Simulation summary

## Ga dangling bond with two As and one O back-bond near the Al₂O₃/Ga-terminated GaAs(001) interface, 0.8 Å into the GaAs from interface 1, the upper cation-terminated (001) face of GaAs against Al2O3, total charge 0, reaction: Ga• + H2O → Ga-OH + H
RPBE results
remark: one path at one site in one model; the released atom ends up bonded, not free; an end point may not be fully relaxed; the products have a lower arrangement; not checked against measurements
energy of the final state relative to the neutral dangling bond alone and H2O in the gas: 0.86 eV

## near-interface Ge dangling bond backed by three Ge, GeO₂ on Ge(001), 1.5 Å into the Ge from interface 2, total charge 0, reaction: Ge• + H2O → Ge-OH + H
HISS results
remark: one path at one site in one model; the released atom ends up bonded, not free; an end point may not be fully relaxed; the path dips below its end; not checked against measurements
energy of the final state relative to the neutral dangling bond alone and H2O in the gas: 1.17 eV

## near-interface Si dangling bond backed by three Si, HfSiO₄ on Si(001), 0.6 Å into the Si from interface 1, the upper (001) face of Si against HfSiO4, total charge 0, reaction: Si• + H2O → Si-OH + H
hybrid DFT (HSE06) results
remark: one path at one site in one model; the released atom ends up bonded, not free; an end point may not be fully relaxed; the path dips below its end; the products have a lower arrangement; not checked against measurements
energy of the final state relative to the neutral dangling bond alone and H2O in the gas: 0.22 eV

## near-interface Si dangling bond backed by three Si, HfO₂ on Si(001), 0.7 Å into the Si from interface 2, the lower (001) face of Si against HfO2, total charge 0, reaction: Si• + H2O → Si-OH + H
DFT (r2SCAN) results
remark: one path at one site in one model; the released atom ends up bonded, not free; an end point may not be fully relaxed; the path dips below its end; not checked against measurements
energy of the final state relative to the neutral dangling bond alone and H2O in the gas: -1.18 eV